Simulation summary

rhombohedral Li2SbVO6 (space group R-3, rhombohedral) | GW (G0W0@PBE) | calculated minimum vertical band gap 3.222 eV
SrZnSi3 (space group I4mm), on the lattice of SrAuSi3 | WC (remark: doubtful) | density of states within about 0.2 eV of the Fermi energy 0.330 states/eV per atom
Li2TaNbO6 (space group R3), +1.5% uniaxial strain along [1-100] | PBE | direction-averaged hole mass mh (harmonic mean) 2.012 m_e
Sr2GeTe3 (space group P-3m1) | SevenNet-0 (machine-learned potential) | atomic volume 34.0 Å3/atom